We ran HSE06 hybrid DFT on gold (P6/mmm) and found that its average DOS within approximately ±0.4 eV of the Fermi level is 0.213 states/eV per atom.

When CuAgAlFeS4 (P2) (2/2 superlattice) is calculated with DFT (PBEsol) (remark: not the ground state), the formation energy per atom is -0.49 eV per atom.

We ran PET-OMAD-S (machine-learned potential) on HfZrSiGeSe8 (I-4) (1/1 superlattice) and found that its Hill-averaged shear modulus GH is 25.08 GPa, its VRH-averaged elastic modulus E is 68.35 GPa, its elastic stiffness coefficient c11 is 141.3 GPa, its elastic stiffness coefficient c12 is 61.77 GPa, its elastic stiffness coefficient c13 is 54.86 GPa and its elastic stiffness coefficient c33 is 123.5 GPa.

When Sr2Cu2AlGaN2 (P4mm) (1/1 superlattice) is calculated with PBEsol+D3(BJ)-ATM, the average DOS within approximately ±0.4 eV of the Fermi level is 0.297 states/eV per atom.

When Au3InSb2 (I4/mmm) is calculated with SG4 (remark: doubtful: it includes the strain energy of another functional's geometry), the formation energy per atom is -0.06 eV per atom.

When Mg2Cd2CoCu3 (P4/mmm) (2 + 2 superlattice) is calculated with HSE06 hybrid DFT (remark: doubtful: it includes the strain energy of another functional's geometry), the formation energy per atom is -0.03 eV per atom.

We ran DFT-LDA on LaPt4 (I4/mmm) and found that its power reflection coefficient at 589 nm is 55.98 %, its refractive index at a wavelength of 589 nm is 3.595, its absorption index k at 589 nm is 3.399, its refractive index at a wavelength of 193 nm is 1.335 and its absorption index k at 193 nm is 1.972.

We ran DFT (PBEsol) on Lu2TaNbO8 (P-1) (2/2 superlattice) and found that its εs is 20.6.

When Sr2MnZnO2Se2 (P3m1) is calculated with DFT (PBEsol), the calculated band gap is 0.58 eV.

We ran DFT (PBEsol) on Pd3Al (Pm-3m) and found that its atomic volume is 14.3 Å³/atom.

When CuAuNiSn2 (P3m1) is calculated with DFT (PBEsol), the calculated band gap is 0.00 eV.

We ran r2SCAN meta-GGA on LaNiGe2 (Cmcm) and found that its calculated band gap is 0.00 eV.

We ran r2SCAN-L on Mo3W3Ge2 (R-3) (2/2 superlattice) (remark: doubtful: it includes the strain energy of another functional's geometry) and found that its formation energy per atom is 0.05 eV per atom.

When AuRhO2 (R-3m) is calculated with r2SCAN meta-GGA, the a-axis lattice constant is 3.100 angstrom, the c lattice constant is 18.38 angstrom, the density is 10.81 g/cc, the mean nearest-neighbor separation is 2.053 angstrom and the avg. distance from Rh to its 6 NNs is 2.049 angstrom.

We ran r2SCAN+SOC on Ta2NbMo3 (R-3m) (remark: doubtful: it includes the strain energy of another functional's geometry) and found that its formation energy per atom is 0.02 eV per atom.

We ran PET-OMAD-S (machine-learned potential) on BaSrCd2Sb4 (P4mm) (3/3 superlattice) and found that its formation energy per atom is -0.60 eV per atom.